First-principles data

Ba2LuUO6 (space group Fm-3m, No. 225) by r²SCAN+U → electrons per atom (filled shells, U 6d) 1.7, band centre from the valence band top (filled shells, U 6d) -4.03 eV, electrons per atom (filled shells, U 5f) 2.6, band centre from the valence band top (filled shells, U 5f) -1.68 eV, electrons per atom (filled shells, O 2p) 4.9, band centre from the valence band top (filled shells, O 2p) -3.00 eV
Y2MgRh4Ge3 (space group P-4m2, No. 115) by DFT-r2SCAN → colour CIELAB (L*) 76, colour CIELAB (a*) -2, colour CIELAB (b*) -2, colour CIELAB (C*) 3
SrIrPtGa2 (space group P4/nmm, No. 129) by DFT-r2SCAN → permittivity at 633 nm (ε1) -6.2, permittivity at 633 nm (ε2) 16
Sn3Se (space group Pmm2, No. 25) by r²SCAN+rVV10 → plasma frequency 6.18 eV, rms Fermi velocity 10.9 ×10⁵ m/s, resistivity times mean free path 15.0 ×10⁻¹⁶ Ω m², lowest plasma frequency 5.97 eV, highest plasma frequency 6.55 eV, resistivity times mean free path along best axis 13.9 ×10⁻¹⁶ Ω m²
Ni15In4Si (space group P4/mmm, No. 123) by DFT-r2SCAN → formation energy -0.11 eV per atom
Y2AuGa (space group Amm2, No. 38) by DFT-r2SCAN → colour CIELAB (L*) 79, colour CIELAB (a*) -6, colour CIELAB (b*) 13, colour CIELAB (C*) 15
IrBrF2 (space group C2/m, No. 12) by r²SCAN+rVV10 → nearest neighbours (Ir–F) 2.03 Å, nearest neighbours (Ir–Br) 2.42 Å
W3Mo9Ge4 (space group Pm, No. 6) by DFT-r2SCAN → states at the Fermi level per eV per atom of its element (W 5d) 0.48, states at the Fermi level per eV per atom of its element (Mo 4d) 0.57, states at the Fermi level per eV per atom of its element (Ge 4s) 0.009, states at the Fermi level per eV per atom of its element (Ge 4p) 0.10